DFT results

DFT (PBEsol) run on cubic Y2O3 [#206], Y-site Cd (Cd(Y)) (site 1 of 2), 1 of 16 replaced finished: substitutional energy = 8.23 eV
r²SCAN+rVV10 run on A15 V3Si [Pm-3n] finished: electronic density of states near the Fermi level (within about 0.4 eV) = 1.176 states/eV per atom
r2SCAN meta-GGA run on Ba2ZrS2Te2 [#139], neutral interstitial He (He(i)), relative to the pure elements, supercell of 35 atoms finished: formation enthalpy = 0.58 eV
MACE-MPA-0 (machine-learned potential) run on BaMgTe2O7 [Ama2], Se substituting for O (site 1 of 5), 1 in 28 finished: substitutional energy = 3.24 eV
WC run on ordered AlP0.5As0.5, (110) slab, thickness t ≈ 8 Å finished: theoretical energy gap = 1.17 eV
MS-B86bl run on CaMnRhP2(100) surface [#119], 7.9 Å thick finished: magnetic moment per atom = 0.51 Bohr magnetons per atom
r2SCAN meta-GGA run on LiLaPtSn [#216], Pt-site Ir (Ir(Pt)), 1 of 8 replaced finished: unit cell dimension a = 6.945 Å, doped-site bond distance d_avg, averaged over the 8 nearest neighbours = 2.982 Å, ΔV/V (per-atom volumes) = -0.055 %
HSE06 hybrid DFT run on Y2Sc4Al3InN10 [C2/m] finished: theoretical energy gap = 2.10 eV
DFT-LDA run on ordered Sn0.5Ge0.5S0.5Se1.5 [#156], Ge-site Sb (Sb(Ge)) (next to 6 Se), 1 of 6 replaced (remark: doubtful) finished: total spin moment per cell = 0.028 μB, highest spin magnetic moment among all atomic sites = 0.003 μB
r2SCAN meta-GGA run on Ta2RuAl3(10-10) surface [#194], 13.3 Å thick finished: surface energy = 1.99 J/m2
r2SCAN meta-GGA run on LaAgF4 [P4/mmm] finished: volume per atom = 15.9 Å3/atom
r²SCAN+SOC run on SrPt4Ga2Al [#166], Sr-site Ca (Ca(Sr)), 1 of 4 replaced (remark: doubtful: it includes the strain energy of another functional's geometry) finished: substitutional energy = 0.04 eV
DFT (PBEsol) run on GaAl5P5As [Pm] finished: theoretical width of the largest electronic gap close to EF = 1.297 eV, theoretical energy gap between occupied and unoccupied states = 1.297 eV
DFT-LDA run on FeB-type TiSi [#62] (remark: doubtful: it includes the strain energy of another functional's geometry) finished: enthalpy of formation = -0.85 eV/atom [measured: formation enthalpy -39.2 kcal/mol, or -0.85 eV/atom (orthorhombic)]
r²SCAN+D3(BJ)-ATM run on A15 V3Sn [Pm-3n], Rh substituting for Sn, 25% Rh finished: electronic density of states near the Fermi level (within about 0.4 eV) = 1.172 states/eV per atom
PBEsol+D3(BJ) run on ordered InP0.75As0.25(11-20) surface [#156], 8.4 Å thick (remark: doubtful: it includes the strain energy of another functional's geometry) finished: surface energy = 0.83 J/m2
r2SCAN meta-GGA run on CsKPdH6 [#216] (remark: doubtful) finished: reciprocal of the direction-averaged inverse hole effective mass = 2.339 m_e
TASK run on rock-salt CaO, Ca-site Sc (Sc(Ca)), Sc doping level: 6.25% (remark: doubtful: the moment doesn't fit the electron count, so bands are partly filled on this k-mesh) finished: total spin moment per cell = 0.778 μB, highest spin magnetic moment among all atomic sites = 0.287 μB
r²SCAN+D3(BJ) run on MgRh2Si(110) surface [#225], 6.3 Å thick finished: WF = 4.24 eV
HSE06 hybrid DFT run on Sn2PtS4Se2, neutral S-site vacancy (V(S)) (site 2 of 4) in a sheet, 27-site supercell (remark: doubtful) finished: valence band maximum below the vacuum level = 5.95 eV
PET-OMAD-S (machine-learned potential) run on Nb4W3Mo4 [C2/m], (110) surface, 4.4 Å film finished: surface energy = 2.90 J/m2
r2SCAN meta-GGA run on Ag2HgGeSeTe3 [Cm], (010) surface, 8.9 Å film finished: average nearest-neighbor distance = 2.569 Å, geometric slab thickness excluding atomic radii = 8.810 Å, shortest nearest-neighbor distance = 2.402 Å
DFT (PBEsol) run on Sr4Au4BiSb [#83] finished: enthalpy of formation = -0.74 eV/atom
PET-OMAD-S (machine-learned potential) run on MoPt2Si3 [#26], neutral Pt-site vacancy (V(Pt)) (10-fold site), relative to the pure elements, supercell of 24 atoms finished: formation enthalpy = 2.27 eV
DFT-LDA run on Y2ScZr3N6(010) surface [#12], 4.9 Å thick finished: WF = 3.01 eV
PET-OMAD-S (machine-learned potential) run on AuAgCu2 [#123], neutral Au-site vacancy (V(Au)), relative to the pure elements, supercell of 32 atoms finished: formation enthalpy = 1.56 eV
DFT-LDA run on Ti4SiC2As(11-20) surface [#187], 4.6 Å thick (remark: doubtful: it includes the strain energy of another functional's geometry) finished: surface energy = 2.66 J/m2
r²SCAN+SOC run on MgZrAg(110) surface [#129], 11.6 Å thick finished: electronic density of states near the Fermi level (within about 0.2 eV) = 0.714 states/eV per atom
PET-OMat-S (machine-learned potential) run on Cs6Tl3Ti3Br16Cl2 [#107], dopants far apart finished: E(pair) − E(isolated defects) = -0.003 eV
MACE-MPA-0 (machine-learned potential) run on ZrPd2Sb [P63/mmc], As substituting for Sb, 1 in 8 finished: substitutional energy = 0.27 eV
r2SCAN meta-GGA run on CaPt2B2C [#139] finished: unit cell dimension a = 3.822 Å, unit-cell parameter c = 10.61 Å
r2SCAN meta-GGA run on AuSn2Sb(11-20) surface [#166], 8.4 Å thick finished: WF = 4.46 eV